Calculated properties

Compound; Space group; System; Theory; Result
intermetallic FeCo₉; No. 187; at 1.5 GPa; PBE; net magnetization 1.65 μB per atom
GeSiO₄; No. 46; -; PBE; mean atomic volume 20.9 Å^3/atom
K₂SeO; No. 186; -; PBE0@PBE; calculated bandgap energy 2.95 eV
Ta2NbSe2Te4; Cm; -; LDA; DOS within ~0.2 eV of E_F 0.351 states/eV per atom